Computed values

## (112̄0) hexagonal Ru₂CoCu surface (P6̄m2), 5.2 Å film
PET-OMat-S (machine-learned potential) results
surface energy: 2.4 J/m²

## (101) tetragonal Ba₄SnP surface (P4/mmm), 18.2 Å film
r²SCAN+SOC results
remark: doubtful: it includes the strain energy of another functional's geometry
surface energy: 0.4 J/m²

## (110) tetragonal PtAg₅ surface (P4/mmm), 6.0 Å film
rev-vdW-DF2 results
remark: doubtful: it includes the strain energy of another functional's geometry
surface energy: 1.3 J/m²

## (112̄0) rhombohedral KUF₆ surface (R3̄), 7.7 Å film
PET-OMat-S (machine-learned potential) results
surface energy: 0.0 J/m²

## layered perovskite Sr2RuO4 (I4/mmm), (100) surface, 5.7 Å film
DFT-HSE06 results
remark: doubtful: it includes the strain energy of another functional's geometry
surface energy: 1.2 J/m²

## (010) monoclinic V₉W surface (P2₁/m), 6.3 Å film
MACE-MPA-0 (machine-learned potential) results
surface energy: 2.5 J/m²

## (101̄1) rhombohedral Pt₃Ag₂ surface (R3̄m), 9.6 Å film
r²SCAN+SOC results
remark: doubtful: it includes the strain energy of another functional's geometry
surface energy: 1.7 J/m²

## orthorhombic lead hexafluorozirconate (PbZrF₆) (Cmme), (110) slab, 15.6 Å film
r²SCAN+rVV10 results
surface energy: 0.5 J/m²

## (010) orthorhombic CaBi₂O₄ surface (Fdd2), 6.0 Å film
DFT (LDA) results
surface energy: 0.6 J/m²

## (100) dittmarite-type KH₂MnPO₅ surface, 8.5 Å film
PET-OMat-S (machine-learned potential) results
remark: not the ground state
surface energy: 0.5 J/m²

## (001) orthorhombic WIr₂Al₈ surface (Immm), 11.0 Å film
TM results
remark: doubtful: it includes the strain energy of another functional's geometry
surface energy: 2.3 J/m²

## (001) monoclinic Pd₂Au surface (C2/c), 11.6 Å film
EAM (force field) results
surface energy: 1.3 J/m²

## tetragonal calcium squarate (CaC₄O₄) (I4₁/amd), (110) slab, 9.7 Å film
PET-OMat-S (machine-learned potential) results
surface energy: 0.3 J/m²

## Hf5MoFe4 (P4/mmm), (110) surface, 8.8 Å film
DFT-HSE06 results
remark: doubtful: it includes the strain energy of another functional's geometry
surface energy: 1.6 J/m²

## Ir3Co (P-6m2), (11-20) surface, 6.7 Å film
MACE-MPA-0 (machine-learned potential) results
surface energy: 2.6 J/m²

## CoPTe (Pmn21), (100) surface, 7.2 Å film
PET-OMat-S (machine-learned potential) results
surface energy: 0.9 J/m²